TaWMo₃ (I4mm) by r2SCAN -> resistivity from phonons at 300 K (in the basal plane) 4.341 μΩ cm, resistivity from phonons at 300 K (along c) 5.201 μΩ cm, electron-phonon coupling constant λ 0.182, electrons' mean free path at 300 K 26.15 nm
FrGaTe2 (P63/mmc) by r²SCAN+SOC -> energy of formation -0.5 eV per atom